Computed values

Be2AmSi2O7 (#31) was studied in r²SCAN, where its distance to the next valence band of its spin equals 0.00 eV.
Gd5O4(TeO3)2Cl3 (#12) was studied in r²SCAN, where its distance to the next valence band of its spin equals 0.10 eV.